crystal, symmetry, case, method, remark, result
CuRuSr2Zn6, #12, -, DFT-PBEsol, -, Debye temperature (elastic) 242.7 K
KScTe2, #194, -, DFT-HSE06, -, heat of formation -1.46 eV atom⁻¹
AgAlF6, #148, -1% [0001] uniaxial strain, AM05, -, volume 12.0 Å³ per atom
O6Ta2V, #136, "under biaxial strain of +2% in the (100) plane, other dimensions fixed", mBEEF, not the ground state, largest single-site spin moment (m_max) 2.558 μB; E(ε) − E(0) 13.30 meV per atom; average in-plane stress (tensile positive) 9.008 GPa